First-principles data

TaNb2Mo (space group Immm), on the lattice of HfNb2Mo by HSE12s → DOS within ~0.2 eV of E_F 0.866 states/eV per atom, average band velocity magnitude at E_F 4.924 10⁵ m/s
RhMnF6 (space group R-3), using the CoRhF6 cell parameters by r²SCAN-L → DOS within ~0.2 eV of E_F 0.622 states/eV per atom, spin polarisation of the electronic states near the Fermi level 100 %, largest local spin magnetic moment μ_spin 3.595 Bohr magnetons